Computed values

compound, space group, functional, result
Mg₅PdAg₄, "P4/mmm, No. 123", DFT (r2SCAN), field gradient Vzz (Pd) 1.18 ×10²¹ V/m²; field gradient's asymmetry (Pd) 0.00; quadrupole coupling size (Pd) 18.8 MHz; highest NQR line (Pd) 5.65 MHz
Ti₅CuZn₂, "I4/mmm, No. 139", DFT (r2SCAN), field gradient Vzz (Cu) 0.64 ×10²¹ V/m²; field gradient's asymmetry (Cu) 0.00; quadrupole coupling size (Cu) 3.43 MHz; highest NQR line (Cu) 1.71 MHz; field gradient Vzz (Zn) -4.52 ×10²¹ V/m²; field gradient's asymmetry (Zn) 0.00
KSr₂AcTe₄, "P2/m, No. 10", r²SCAN+rVV10, field gradient Vzz (K) -0.20 ×10²¹ V/m²; field gradient's asymmetry (K) 0.93; quadrupole coupling size (K) 0.296 MHz; highest NQR line (K) 0.168 MHz; field gradient Vzz (Ac) -9.89 ×10²¹ V/m²; field gradient's asymmetry (Ac) 0.09
LaPd₆Au, "P4/mmm, No. 123", DFT (r2SCAN), field gradient Vzz (La) -0.82 ×10²¹ V/m²; field gradient's asymmetry (La) 0.00; quadrupole coupling size (La) 4.10 MHz; highest NQR line (La) 0.878 MHz
Mg2PdAg5, Pbam, DFT (r2SCAN), field gradient Vzz (Mg) 0.29 ×10²¹ V/m²; field gradient's asymmetry (Mg) 0.36; quadrupole coupling size (Mg) 1.40 MHz; highest NQR line (Mg) 0.409 MHz; field gradient Vzz (Pd) -5.27 ×10²¹ V/m²; field gradient's asymmetry (Pd) 0.17
TiNb₃Ga₄, "Pmn2₁, No. 31", DFT (r2SCAN), field gradient Vzz (Ti) 3.96 ×10²¹ V/m²; field gradient's asymmetry (Ti) 0.63; quadrupole coupling size (Ti) 23.6 MHz; highest NQR line (Ti) 4.85 MHz
ordered CuIn₀.₅Al₀.₅Te₂, "I4̄2m, No. 121", r²SCAN+rVV10, field gradient Vzz (Te) -22.9 ×10²¹ V/m²; field gradient's asymmetry (Te) 0.75
Ca₅Au₄Bi, "P4/mmm, No. 123", DFT (r2SCAN), field gradient Vzz (Bi) -35.8 ×10²¹ V/m²; field gradient's asymmetry (Bi) 0.00; quadrupole coupling size (Bi) 365 MHz; highest NQR line (Bi) 60.8 MHz